1. WSi2(110)/N/WSi2(110) contact (C11b leads, 7.1 N atoms/nm²), sequence from the lowest layer up, close-packed atomic rows parallel to each other: r2SCAN + Landauer transport (remark: this method missed its lab check on sharp joins of pure metals; an idealized interface; sensitive to the cell, as the crystal has few channels; a lower structure may exist) area-specific resistance 13.0 fΩ m², average reflection probability R 63.1 %, specific Landauer conductance (per unit area) 0.04863 ×10¹⁵ S/m²
2. the Σ79 (11 1 6)[11-2] symmetric tilt grain boundary in bcc Ta: PBEsol + Landauer transport (remark: the same calculation in r2SCAN missed its lab check) area-specific resistance 0.767 fΩ m², average reflection probability R 57.8 %, specific Landauer conductance (per unit area) 0.7533 ×10¹⁵ S/m²
3. the Σ33 (714)[11-2] symmetric tilt grain boundary in bcc W: r2SCAN + Landauer transport (remark: this method missed its lab check) area-specific resistance 1.38 fΩ m², average reflection probability R 53.7 %, specific Landauer conductance (per unit area) 0.3898 ×10¹⁵ S/m²
4. bcc-W(110)/F/fcc-Cu(111) heterostructure with fluorine at an areal density of 7 atoms/nm², sequence from the lowest layer up, 14:18 near-coincidence of surface cells, strains within 1.3%, 6° rotation between one crystal's close-packed rows and the next's: LAK + Landauer transport (remark: the same calculation in r2SCAN missed its lab check on sharp joins of pure metals; an idealized interface; a lower structure may exist) area-specific resistance 2.39 fΩ m², average reflection probability R for electrons incident from the lower W side 59.8 %, electron reflection coefficient R (mean), top Cu side incidence 74.8 %, specific Landauer conductance (per unit area) 0.2816 ×10¹⁵ S/m²
5. the fcc Cu(111) / Lu-terminated CrB-type LuSi(010) junction, listed from the bottom up, matched at 6:2 surface cells, strained by up to 3%, close-packed rows parallel: PBEsol + Landauer transport (remark: the same calculation in r2SCAN missed its lab check on sharp joins of pure metals; an idealized interface) area-specific resistance 2.93 fΩ m², average reflection probability R for electrons incident from the lower Cu side 82.1 %, average electron reflection probability on incidence from the upper LuSi 35.1 %, specific Landauer conductance (per unit area) 0.1999 ×10¹⁵ S/m²
6. Σ83 (735)[11-2] symmetric tilt grain boundary in fcc Cu: PBEsol + Landauer transport (remark: the same calculation in r2SCAN missed its lab check) area-specific resistance 0.193 fΩ m², average reflection probability R 18.0 %, specific Landauer conductance (per unit area) 0.9320 ×10¹⁵ S/m²
7. N-terminated rock-salt TiN(111) / Al-terminated θ-CuAl2(110) junction, sequence from the lowest layer up, 19:7 near-coincidence of surface cells, strains within 1.4%, 10° rotation between one crystal's close-packed rows and the next's: LAK + Landauer transport (remark: the same calculation in r2SCAN missed its lab check on sharp joins of pure metals; an idealized interface; may not be converged; a layer is distorted or partly rebuilt; a lower structure may exist) area-specific resistance 3.96 fΩ m², average reflection probability for electrons incident from the lower TiN 84.5 %, average electron reflection probability on incidence from the upper CuAl2 77.1 %, specific Landauer conductance (per unit area) 0.2040 ×10¹⁵ S/m²
8. asymmetric 46.4° grain boundary (12 -11 5)/(16 -3 -5) (Σ29) in fcc Ir: PBEsol + SOC + Landauer transport (remark: the same calculation in r2SCAN missed its lab check) area-specific resistance 0.629 fΩ m², R̄ (incident from (12 -11 5) grain) 53.9 %, R̄ (incident from (16 -3 -5) grain) 55.4 %, specific Landauer conductance (per unit area) 0.8684 ×10¹⁵ S/m²
9. Σ3 (331)/(5 5 11)[1-10] asymmetric tilt grain boundary in fcc Al: LAK + Landauer transport (remark: the same calculation in r2SCAN missed its lab check) area-specific resistance 0.230 fΩ m², R̄ (incident from (331) grain) 22.8 %, R̄ (incident from (5 5 11) grain) 25.2 %, specific Landauer conductance (per unit area) 1.044 ×10¹⁵ S/m²
10. HCP Ti (0001)/BCC Mo (110) heterostructure, bottom-up layer order, 14:15 surface-cell ratio, up to 0.7% applied strain, close-packed rows parallel: r2SCAN + Landauer transport (remark: this method missed its lab check; an idealized interface; may not be converged) area-specific resistance 2.35 fΩ m², average reflection probability R for electrons incident from the lower Ti side 58.7 %, electron reflection coefficient R (mean), top Mo side incidence 75.2 %, specific Landauer conductance (per unit area) 0.2850 ×10¹⁵ S/m²
11. Mo-terminated A15 Mo3Si(001) / 2.8 O atoms per nm² / Mo2Si-terminated A15 Mo3Si(001) junction, sequence from the lowest layer up, close-packed atomic rows parallel to each other: PBEsol + Landauer transport (remark: the same calculation in r2SCAN missed its lab check on sharp joins of pure metals; an idealized interface) area-specific resistance 0.656 fΩ m², average reflection probability R 34.3 %, specific Landauer conductance (per unit area) 0.5228 ×10¹⁵ S/m²
12. the CsCl-type NiAl(110) / 12.1 F atoms per nm² / CsCl-type NiAl(110) junction, listed from the bottom up, close-packed rows parallel: LAK + Landauer transport (remark: the same calculation in r2SCAN missed its lab check on sharp joins of pure metals; an idealized interface; a lower structure may exist) area-specific resistance 3.26 fΩ m², average reflection probability R 77.0 %, specific Landauer conductance (per unit area) 0.2360 ×10¹⁵ S/m²
13. Σ9 (771)/(-5-57)[1-10] asymmetric tilt grain boundary in rock-salt TiN: r2SCAN + Landauer transport (remark: this method missed its lab check on pure metals' clean boundaries; a lower structure may exist; may not be converged) area-specific resistance 1.40 fΩ m², R̄ (incident from (771) grain) 63.6 %, R̄ (incident from (-5-57) grain) 64.9 %, specific Landauer conductance (per unit area) 0.4601 ×10¹⁵ S/m²
14. MoSi2(110)/F/MoSi2(110) contact (C11b leads, 7.1 F atoms/nm²), sequence from the lowest layer up, close-packed atomic rows parallel to each other: PBEsol + Landauer transport (remark: the same calculation in r2SCAN missed its lab check on sharp joins of pure metals; an idealized interface; sensitive to the cell, as the crystal has few channels; a lower structure may exist) area-specific resistance 13.0 fΩ m², average reflection probability R 60.4 %, specific Landauer conductance (per unit area) 0.04651 ×10¹⁵ S/m²
15. Σ3 (44-5)/(-2-27)[1-10] ATGB in CsCl-type RuAl: r2SCAN + Landauer transport (remark: this method missed its lab check on pure metals' clean boundaries) area-specific resistance 1.57 fΩ m², R̄ (incident from (44-5) grain) 68.8 %, R̄ (incident from (-2-27) grain) 67.2 %, specific Landauer conductance (per unit area) 0.4337 ×10¹⁵ S/m²
16. the N-terminated rock-salt TiN(111) / L12 Al3Sc(111) junction, listed from the bottom up, matched at 4:1 surface cells, strained by up to 1.8%, close-packed rows parallel: LAK + Landauer transport (remark: the same calculation in r2SCAN missed its lab check on sharp joins of pure metals; an idealized interface) area-specific resistance 2.76 fΩ m², average reflection probability for electrons incident from the lower TiN 81.4 %, average electron reflection probability on incidence from the upper Al3Sc 54.8 %, specific Landauer conductance (per unit area) 0.2463 ×10¹⁵ S/m²
17. Σ41 (540)[001] symmetric tilt grain boundary in fcc Ag: PBEsol + Landauer transport (remark: the same calculation in r2SCAN missed its lab check; a lower structure may exist; may depend on the cell's size) area-specific resistance 0.0742 fΩ m², average reflection probability R 6.27 %, specific Landauer conductance (per unit area) 0.8447 ×10¹⁵ S/m²
18. C-decorated interface (8 C/nm²) between two Si-terminated fluorite NiSi2(111) crystals, stacking from bottom to top, close-packed rows parallel, leads aligned: r2SCAN + Landauer transport (remark: this method missed its lab check on sharp joins of pure metals; an idealized interface; a lower structure may exist) area-specific resistance 3.18 fΩ m², average reflection probability R 64.5 %, specific Landauer conductance (per unit area) 0.2027 ×10¹⁵ S/m²
19. CsCl-type RhAl(110)/8 Cl atoms per nm²/CsCl-type RhAl(110) junction, sequence from the lowest layer up, close-packed atomic rows parallel to each other: LAK + Landauer transport (remark: the same calculation in r2SCAN missed its lab check on sharp joins of pure metals; an idealized interface) area-specific resistance 19.7 fΩ m², average reflection probability R 88.8 %, specific Landauer conductance (per unit area) 0.04506 ×10¹⁵ S/m²
20. junction with 2 atomic layers of NaCl-type TiN(001) sandwiched between bcc Mo(110) electrodes, lowest layer named first, shared in-plane supercell holding 7:5:7 surface cells, peak strain 2.6%, angle between close-packed rows across the lower interface 9°, across the upper 9°: PBEsol + Landauer transport (remark: the same calculation in r2SCAN missed its lab check on sharp joins of pure metals; an idealized interface) area-specific resistance 1.44 fΩ m², average reflection probability R 64.3 %, specific Landauer conductance (per unit area) 0.4459 ×10¹⁵ S/m²
21. Σ59 (7-13)[11-2] symmetric tilt grain boundary in CsCl-type IrAl: PBEsol + SOC + Landauer transport (remark: the same calculation in r2SCAN missed its lab check on pure metals' clean boundaries; may not be converged) area-specific resistance 7.82 fΩ m², average reflection probability R 70.9 %, specific Landauer conductance (per unit area) 0.09068 ×10¹⁵ S/m²
22. hcp-Re (31-41) twin GB: LAK + Landauer transport (remark: the same calculation in r2SCAN missed its lab check) area-specific resistance 2.14 fΩ m², average reflection probability R 68.9 %, specific Landauer conductance (per unit area) 0.3223 ×10¹⁵ S/m²
23. fcc Cu(111) / 4 atomic planes of hcp Ti(0001) / hcp Ru(0001) junction, lowest layer named first, shared in-plane supercell holding 19:13:16 surface cells, peak strain 2.4%, angle between close-packed rows across the lower interface 10°, across the upper 14°: r2SCAN + Landauer transport (remark: this method missed its lab check on sharp joins of pure metals; an idealized interface) area-specific resistance 4.10 fΩ m², average reflection probability R for electrons incident from the lower Cu side 81.6 %, electron reflection coefficient R (mean), top Ru side incidence 87.6 %, specific Landauer conductance (per unit area) 0.2061 ×10¹⁵ S/m²
24. bcc Ta(110) / bcc Mo(110) junction, listed bottom to top, strain ≤ 2.4%, close-packed rows parallel: LAK + Landauer transport (remark: the same calculation in r2SCAN missed its lab check; an idealized interface) area-specific resistance 0.717 fΩ m², average reflection probability R for electrons incident from the lower Ta side 59.0 %, electron reflection coefficient R (mean), top Mo side incidence 37.7 %, specific Landauer conductance (per unit area) 0.6740 ×10¹⁵ S/m²
25. rocksalt-TiC(001)/fcc-Cu(111) interface, sequence from the lowest layer up, 3:5 near-coincidence of surface cells, strains within 1.3%, 14° rotation between one crystal's close-packed rows and the next's: PBEsol + Landauer transport (remark: the same calculation in r2SCAN missed its lab check on sharp joins of pure metals; an idealized interface) area-specific resistance 35.8 fΩ m², average reflection probability for electrons incident from the lower TiC 91.4 %, electron reflection coefficient R (mean), top Cu side incidence 97.6 %, specific Landauer conductance (per unit area) 0.02637 ×10¹⁵ S/m²
26. Σ33 (441)[1-10] symmetric tilt grain boundary in fcc Rh: r2SCAN + Landauer transport (remark: this method missed its lab check; a lower structure may exist; may depend on the cell's size) area-specific resistance 0.397 fΩ m², average reflection probability R 47.7 %, specific Landauer conductance (per unit area) 1.202 ×10¹⁵ S/m²
27. D022 Al3Ti(112) / 2.4 O atoms per nm² / D022 Al3Ti(112) junction, stacking from bottom to top, close-packed rows parallel, leads aligned: LAK + Landauer transport (remark: the same calculation in r2SCAN missed its lab check on sharp joins of pure metals; an idealized interface) area-specific resistance 1.08 fΩ m², average reflection probability R 35.8 %, specific Landauer conductance (per unit area) 0.3319 ×10¹⁵ S/m²
28. the Al-terminated θ-CuAl2(110) / 27.8 O atoms per nm² / Al2-terminated θ-CuAl2(110) junction, listed from the bottom up, close-packed rows parallel: LAK + Landauer transport (remark: the same calculation in r2SCAN missed its lab check on sharp joins of pure metals; an idealized interface; may not be converged; tunneling, so only an order of magnitude; a lower structure may exist) area-specific resistance 434 fΩ m², average reflection probability R 99.7 %, specific Landauer conductance (per unit area) 0.002299 ×10¹⁵ S/m²
29. N-terminated rock-salt TaN(111) / CsCl-type NiAl(110) junction, sequence from the lowest layer up, 11:8 near-coincidence of surface cells, strains within 1.8%, 8° rotation between one crystal's close-packed rows and the next's: PBEsol + SOC + Landauer transport (remark: the same calculation in r2SCAN missed its lab check on sharp joins of pure metals; an idealized interface) area-specific resistance 3.40 fΩ m², average reflection probability for electrons incident from the lower TaN 84.8 %, average electron reflection probability on incidence from the upper NiAl 77.0 %, specific Landauer conductance (per unit area) 0.2378 ×10¹⁵ S/m²
30. Os-rich planar antiphase boundary with habit plane (1 0 0) and shift vector 1/2[1 -1 1] in OsAl with the CsCl structure: PBEsol + Landauer transport (remark: the same calculation in r2SCAN missed its lab check on pure metals' clean boundaries) area-specific resistance 4.05 fΩ m², average reflection probability R 83.6 %, specific Landauer conductance (per unit area) 0.2064 ×10¹⁵ S/m²
31. hcp Ru(0001) / 4 atomic planes of bcc Mo(110) / hcp Ru(0001) junction, lowest layer named first, shared in-plane supercell holding 15:14:15 surface cells, peak strain 1.8%, angle between close-packed rows across the lower interface 11°, across the upper 11°: LAK + Landauer transport (remark: the same calculation in r2SCAN missed its lab check on sharp joins of pure metals; an idealized interface) area-specific resistance 1.47 fΩ m², average reflection probability R 71.2 %, specific Landauer conductance (per unit area) 0.4843 ×10¹⁵ S/m²
32. rock-salt TaC(001) / hcp Ru(0001) junction, sequence from the lowest layer up, 3:5 near-coincidence of surface cells, strains within 2.5%, 14° rotation between one crystal's close-packed rows and the next's: PBEsol + Landauer transport (remark: the same calculation in r2SCAN missed its lab check on sharp joins of pure metals; an idealized interface) area-specific resistance 1.09 fΩ m², average reflection probability for electrons incident from the lower TaC 44.8 %, electron reflection coefficient R (mean), top Ru side incidence 69.3 %, specific Landauer conductance (per unit area) 0.5231 ×10¹⁵ S/m²